[r2SCAN] LaAlGe2O7 (space group P21/c): average Bader charge of La = 2.26 e, average Bader charge of Al = 2.59 e, average Bader charge of Ge = 2.49 e, average Bader charge of O = -1.40 e
[r2SCAN + SOC] potassium yttrium cadmium selenide (KYCdSe₃) (space group Cmcm): spin splitting of the valence band = 0.00 meV, valence-band spin-splitting strength α_v = 0.00 eV Å, conduction-band spin splitting = 0.00 meV, CB spin-splitting coefficient α = 0.00 eV Å
[r2SCAN] magnesium beryllium fluoride (MgBe₂F₆) (space group C2/c): principal component of the electric field gradient at the magnesium site = 0.54 ×10²¹ V/m², asymmetry parameter of the electric field gradient at Mg = 0.87, Mg NQCC (absolute value) = 2.60 MHz, highest pure quadrupole resonance frequency of magnesium = 0.704 MHz, principal component of the electric field gradient at the beryllium site = 0.22 ×10²¹ V/m², asymmetry parameter of the electric field gradient at Be = 0.84
[HSE06] SiTeSe (space group C2/m): calculated electronic band gap E_g with SOC included = 0.00 eV
[r2SCAN] silver scandium zirconium sulfide (AgScZrS₄) (space group Imma): m_e*[100] = 0.37 mₑ, b-axis electron effective mass = 0.39 mₑ, electron effective mass along c = 0.77 mₑ
[r2SCAN+rVV10] O₄PSrTl (space group P2₁/m): hole effective mass along b = 4.3 mₑ, hole effective mass at 18° from [101] = 9.7 mₑ, hole effective mass at 7° from [101̄] = 18 mₑ
[r2SCAN+rVV10] C10H15ClN4O2S (space group P-1): conduction-band effective mass = 7.70 mₑ
[r2SCAN] VNi3Ir (space group Cm): maximum ρλ over the transport axes = 13.6 ×10⁻¹⁶ Ω m², transport spin polarisation = 17 %
[r2SCAN+U] Ni3PtO6 (space group P21/c): Fermi-level density of states g(E_F) in the presence of SOC = 0.31 per eV per atom
[r2SCAN+rVV10] (NH₄)₂Zn₂P₆O₁₈·8H₂O (space group P1̄): effective mass of holes at 2° to the a-axis = 3.8 mₑ, hole effective mass at 26° from the b axis = 26 mₑ
[r2SCAN] NP₂Sc₆ (space group P2₁/c): average interband ε₂ between 800 and 2500 nm = 26
[r2SCAN] magnesium iridium boride (Mg₂Ir₂B) (space group Immm): bulk modulus B = 149 GPa
[HSE06] manganese tungsten fluoride (MnWF₆) (space group R3̄): maximum absolute local magnetic moment on Mn (atomic-sphere integration) = 4.28 μB, maximum absolute local magnetic moment on W (atomic-sphere integration) = 0.95 μB
[r2SCAN shifted to the HSE06 gap] potassium barium palladium fluoride (KBaPdF₆) (space group Cm): principal index of refraction at λ = 589 nm with vibration direction 17° from c = 1.63, RI at 589 nm (along b) = 1.71, index of refraction at 589 nm along a principal axis tilted 17° from a = 1.71
[r2SCAN] intermetallic V₃Mn₄Fe (space group P4/mmm): interband contribution to ε_2 at 3 eV = 23, interband contribution to ε_2 at 5 eV = 9.0
[r2SCAN] intermetallic GdPaRu₂ (space group P4/mmm): enthalpy of formation = -0.4 eV atom⁻¹